HSE06 + one-dimensional multiphonon theory predicts that interstitial H next to interstitial H in monoclinic HfO2 (P21/c) (net spin 0 μB at charge +2 and 1 μB at charge +1) (remark: one charge is never the lowest (negative U); the pair isn't bound at some charges; from an extrapolated curve; near or past the s-wave limit, so it only shows fast capture; such values missed their lab check badly, and real capture can be far faster) has a direct nonradiative multiphonon electron capture cross section at room temperature, initial charge state +2 of 1.7e-12 cm², a direct nonradiative multiphonon electron capture cross section at T = 150 K, initial charge state +2 of 3.2e-12 cm², a direct nonradiative multiphonon electron capture cross section at T = 450 K, initial charge state +2 of 1.2e-12 cm², a nonradiative electron capture coefficient at room temperature, direct multiphonon emission, for a center initially in charge state +2 of 1.6e-05 cm³/s and an Eσ for electron capture near 300 K, initial charge state q = +2 of -0.02 eV.